Q: What does PBE give for Ba2SbVO6 (Pm) (remark: doubtful: it includes the strain energy of another functional's geometry)?
A: The formation energy is -2.24 eV per atom.

Q: What does SevenNet-l3i5 (machine-learned potential) give for TeSnO₄ (Cmmm, No. 65)?
A: The formation energy is -1.21 eV per atom.

Task: estimate the rev-vdW-DF2 result for KNaAl₂Te₄ (I422, No. 97).
Answer: formation energy -0.74 eV per atom

Q: What does LDA give for W₂SSe₃ (P-3m1, No. 164) (remark: doubtful: it includes the strain energy of another functional's geometry)?
A: The formation energy is -0.69 eV per atom.

Task: estimate the MACE-MPA-0 (machine-learned potential) result for InBe₄Au₃ (R3, No. 146).
Answer: formation energy 0.02 eV per atom

Q: What does SevenNet-0 (machine-learned potential) give for GaAlAsSb (Pm, No. 6)?
A: The formation energy is -0.28 eV per atom.

Task: estimate the LDA result for ScB3N4 (P-6m2) (remark: doubtful: it includes the strain energy of another functional's geometry).
Answer: formation energy -0.28 eV per atom

Q: What does PW91 give for CdSnSbBi (R3m, No. 160) (remark: doubtful: it includes the strain energy of another functional's geometry)?
A: The formation energy is 0.04 eV per atom.